Calculated properties

Crystal, Symmetry, Case, Theory, Remark, Result
amorphous TiO2 network, -, "reaction Ti-O + CH3OH → Ti-OCH3 + H-O of one molecule with one Ti-O bond, one bond chosen as representative, 1.96 Å long, coordination 6 O at the attacked Ti and 3 Ti at the leaving O, angles to the bond at that O 99° and 102°", r²SCAN+rVV10, a learned potential made the glass; other bonds change too; the attacked bond doesn't fully break, ZPE(products) − ZPE(free reactant molecule) − ZPE(empty glass) 0.14 eV
chlorine-terminated m-HfO2(-111) with a Cl surface density of 9.2 nm⁻², -, "reaction Hf(SCH3)3* + Cl* → Hf vacancy + HfCl(SCH3)3(g) at a top Hf atom (originally bonded to 4 O and 3 Cl), 1.31 nm² supercell", rev-vdW-DF2//r²SCAN+rVV10, not checked against measurements; includes the strain of a crowded layer; may include a rearrangement of the surface, desorption energy of the etching product 2.33 eV
"wurtzite AlN with Mg on 25% of the cation sites and Zr on 25% of the cation sites, with the dopants confined to every second basal plane", -, "stress-free, Al24Mg12Zr12N48 cell, uniform polarization reversal through the layered hexagonal structure", r²SCAN+rVV10, not checked against measurements, "ferroelectric switching barrier 68.0 meV per formula unit; reaction energy of polarization switching, E_final − E_initial, without dopant rearrangement 0.0 meV per formula unit; spontaneous polarization P_s (half the switched charge along c) 111.2 μC cm⁻²"
amorphous phase of In-Ga-Zn-O with 1:3:6 cation stoichiometry, -, "O atom (bonded to 1 In and 3 Zn at 1.85 to 2.18 Å), non-defective cell, melt-quench realization 8", r²SCAN with semicore states, such values missed their lab check; a learned potential made the glass, NQCC C_Q for ¹⁷O -1.60 MHz
gas-phase reaction Ru(NH2)2F3 + NH3 → Ru(NH2)3F2 + HF, -, -, transition-state theory with Eckart tunneling on PBE0-D3(BJ)//ωB97X-D3(BJ), the same calculation in ωB97M-V missed its lab check on rates, decadic logarithm of the reaction rate constant in cm³ per molecule per second at 100 °C in the high-pressure limit -14.2; decadic logarithm of the reaction rate constant in cm³ per molecule per second at 200 °C in the high-pressure limit -14.1; decadic logarithm of the reaction rate constant in cm³ per molecule per second at 300 °C in the high-pressure limit -13.9; decadic logarithm of the reaction rate constant in cm³ per molecule per second at 400 °C in the high-pressure limit -13.8
CH3OH* dissociation into CH3* and OH* on Ir(111) with 3.9 preadsorbed CO per nm², -, supercell area of 1.03 nm², rev-vdW-DF2, this method missed its lab check on clean surfaces' barriers, "energy barrier for the surface reaction from the adsorbed initial state 1.98 eV; reverse activation barrier from the separately adsorbed products 1.87 eV; transition-state energy relative to the gas-phase reactant 1.39 eV; change in apparent activation energy relative to the clean surface, both measured from the gas phase -0.05 eV"
beta-Si3N4, P63/m, "O on N's site next to interstitial H, on the N site with 3 Si neighbours at a mean 1.73 Å, net spin 1 μB at charge -1 and 0 μB at charge -2, in a metastable form at charge -2", HISS, one charge is never the lowest (negative U); the pair isn't bound at some charges; this method missed its lab check, (-1/-2) double acceptor level above the valence band 6.07 eV; (-1/-2) double acceptor level below the conduction band 0.55 eV
hydroxylated α-Al2O3(0001) slab carrying 15.3 bridging OH groups per square nanometer of surface, -, "N atom (in a molecule with no bond to the surface; bonded to 3 C; one of 2 alike) of intact adsorbed 1,3-dimethylimidazol-2-ylidene, surface coverage 0.73 nm⁻²", r²SCAN on r²SCAN+rVV10 geometries, -, "net Bader charge of the nitrogen atom in the ground state -1.35 e; net Bader charge of the core-ionized nitrogen atom, core-hole charge included -1.23 e; Bader electron gain ΔN of the adsorbate in response to core ionization (overestimates the transferred charge) 0.08"
gaseous InCl3(thf), -, name: trichloro(tetrahydrofuran)indium, binary-encounter-Bethe (BEB) theory on G0W0 levels//ωB97X-D3(BJ), not checked against measurements, total EI cross section (12 eV) 0.436 Å²; total EI cross section (15 eV) 3.45 Å²; total EI cross section (20 eV) 9.17 Å²; total EI cross section (30 eV) 17.4 Å²; total EI cross section (50 eV) 24.4 Å²; total EI cross section (70 eV) 25.9 Å²
the reaction Si2H6* → 2 SiH3* on Ni/Si-terminated NiSi(111) precovered with 1.3 iPr-amd per nm², -, "1.54 nm² cell, iPr-amd: N,N'-diisopropylacetamidinate", optB88-vdW//rev-vdW-DF2, the same calculation in rev-vdW-DF2 missed its lab check on clean surfaces' barriers, reverse activation barrier from the separately adsorbed products 2.00 eV
amorphous form of In2O3, -, "O atom (bonded to 3 In; 3.02 Å from the defect) at interstitial H (charge -1; as a hydroxyl; nearest metals In at 2.3 Å, In at 2.7 Å, In at 2.7 Å, In at 2.8 Å and In at 3.1 Å)", r²SCAN, "such values missed their lab check; a learned potential made the glass; it may ionize in a larger cell; metals trap two of the electrons, and in HSE06 such forms are almost never as stable as charge +1; includes a lasting rearrangement of the glass", NQCC C_Q for ¹⁷O 4.83 MHz; EFG tensor asymmetry 0.65
gaseous Ru(allyl)I(CO)2, -, name: (allyl)dicarbonyliodoruthenium, G0W0@ωB97X-D3(BJ)//ωB97X-D3(BJ), not checked against measurements, "E_B of occupied level 19 (numbered from the HOMO, degenerate levels grouped) 35.2 eV"
low-density a-InGaZnO4 (ρ = 4.75 g/cm³), -, O atom (of those within 4 Å) whose 1s level changes most at an O vacancy (charge +2), LAK with a full core hole on r²SCAN geometries, such values missed their lab check; a learned potential made the glass; some sites aren't minima in HSE06; some sites include a lasting rearrangement of the glass, "spread (1 s.d.) of the shift in the centre of gravity of the O K-edge absorption among 36 sites 0.22 eV; first-moment (centroid) shift ΔE of the O K-edge absorption versus the same atom in the defect-free host, mean for the 3 sites coordinated to 2 Ga and 1 Zn -0.01 eV; first-moment (centroid) shift ΔE of the O K-edge absorption versus the same atom in the defect-free host, mean for the 5 sites coordinated to 2 In and 1 Ga -0.04 eV; first-moment (centroid) shift ΔE of the O K-edge absorption versus the same atom in the defect-free host, mean for the 3 sites coordinated to 3 In and 1 Zn -0.26 eV; first-moment (centroid) shift ΔE of the O K-edge absorption versus the same atom in the defect-free host, mean for the 6 sites coordinated to 1 In and 2 Ga -0.12 eV; average defect-induced shift in the spectral centroid of the O K edge, same atom with and without the defect, for the 5 absorbing sites bonded to 1 In, 1 Ga and 1 Zn -0.10 eV"
tetragonal Os2Al3, I4/mmm, "free-standing 1.88 nm thick (101) film, 31-atomic-layer slab with two Al-terminated surfaces, each cleaved 0.59 Å above the underlying Al layer", RPBE on rescaled r²SCAN geometries, functionals differ widely on its moments, density of states at the Fermi level 0.459 states/(eV atom)
reaction AlH2(EtCp)* → AlH2* + (EtCp)* on Al-terminated NiAl(100), -, -, optB88-vdW//rev-vdW-DF2, "the same calculation in rev-vdW-DF2 missed its lab check; an adsorbate's ring lies on the surface, and has nearly left its metal; the barrier may be far too high, as the top wasn't joined to the reactant; no saddle, as the path falls straight to the products", "activation energy along the proposed path, from the adsorbed reactant 0.32 eV"
amorphous In-Zn mixed oxide with a molar In-to-Zn ratio of 5:1, -, "In atom (with a share of the trapped electrons; neighbours O at 2.12, 2.14, 2.17 and 2.19 Å; nearest metal In at 3.05 Å; 2.12 Å from the defect) at an O vacancy (charge 0; the missing O was bonded to 2 In and 1 Zn; nearest metals In at 1.2 Å, In at 2.1 Å, Zn at 2.2 Å, Zn at 3.1 Å and In at 3.4 Å)", LAK ΔSCF on r²SCAN geometries, not checked against measurements; a learned potential made the glass, ΔE_B(In 3d) with respect to the pristine-film In average -0.22 eV